| Compound | Symmetry | System | Functional | Copper vacancy energy E_vac with the random-phase approximation (RPA) correction [eV] |
|---|---|---|---|---|
| CuZn2GaTe4 | I-42m, tetragonal | neutral missing Cu atom (V_Cu) | r2SCAN+rVV10 with the RPA's correction | 0.72 |
| CuInSiS4 | I-4, tetragonal | neutral missing Cu atom (V_Cu) | r2SCAN with the RPA's correction | 1.47 |